With SOGGA, we obtain for Zn substituting for Ir in Mo3Ir in Pm-3n (1 in 8) a substitutional energy of 0.41 eV.
Calculations on Sr₂Cu in I4/mmm, No. 139 with PBEsol yield a lowest zone-centre optic mode frequency (negative when imaginary) of 63.42 cm-1.
Calculations on Sn substituting for In in BaCa2Mg2In2 in R-3m (1 in 8) with r²SCAN yield a cell length a of 5.127 Å, a c of 30.32 Å, a mean distance between the dopant and its 3 nearest neighbours of 2.994 Å and a relative change in mean atomic volume of -0.836 %.
Calculations on InSn in Pmmn, No. 59 with PBEsol+SOC yield a D(E) averaged from about 0.4 eV below to about 0.4 eV above EF of 0.476 states/eV per atom.
Calculations on Zr-site K (site 1 of 4) in Zr₅Te₆ in P3̄m1, No. 164 (on 1 of 15 sublattice sites) with PBEsol yield a substitutional energy of 2.27 eV.
With r²SCAN, we obtain for a (100)-oriented film of InAlO₃ (approximately 10 Å thick, indexed in the ordered unit cell, with Se on the outermost O sites) an ionization potential of 6.06 eV.
Calculations on TaV₄Mo₅(1 1 0) in P4/mmm, No. 123 (film thickness 8.7 Å) with r²SCAN+SOC yield a calculated electronic band gap of 0.00 eV.
With optB88-vdW, we obtain for Ti₂MoAu(1 1 0) in Fm3̄m, No. 225 (film thickness 11.1 Å) a D(E) averaged from about 0.2 eV below to about 0.2 eV above EF of 0.870 states/eV per atom.
With r²SCAN, we obtain for In-site Ge (site 1 of 4) in ordered InP₀.₈₇₅As₀.₁₂₅ in Pmmm, No. 47 (on 1 of 16 sublattice sites) a D(E) averaged from about 0.4 eV below to about 0.4 eV above EF of 0.438 states/eV per atom.
Calculations on SrZnBiH(112̄0) in P3m1, No. 156 (film thickness 9.0 Å) with PBEsol yield a CBM depth below vacuum of 3.00 eV.
With TM, we obtain for KRbCoF₆ in F4̄3m, No. 216 (remark: doubtful) a V/N of 14.9 Å³/atom.
Calculations on an isolated sheet of ordered GaTe₀.₅S₀.₅ in P3̄m1, No. 164 (1L nanosheet) with LDA yield an orientationally averaged effective hole mass (harmonic average) of 0.170 m_e.
Calculations on C-site Ge (site 1 of 2) in Ta₄AlC₃ MAX phase (4.17% Ge doping) with r²SCAN yield a cell length a of 3.144 Å, a c of 24.26 Å, a mean distance between the dopant and its 6 nearest neighbours of 2.425 Å and a relative change in mean atomic volume of 1.611 %.
With TASK, we obtain for S-site P (next to 1 Li) in K₂Li₂ThS₄ in C2/m, No. 12 (on 1 of 16 sublattice sites) a net spin magnetization integrated over the cell of 1 μB and a largest on-site spin moment of 0.348 μB.
With r²SCAN, we obtain for Te-site Al (site 3 of 5) in In₇Te₁₀ in R32, No. 155 (on 1 of 20 sublattice sites) a net spin magnetization integrated over the cell of 1 μB and a largest on-site spin moment of 0.305 μB.
With r²SCAN+rVV10, we obtain for the (110) surface of VNiGa in I4mm (3.8 Å film) a surface energy of 2.14 J/m2.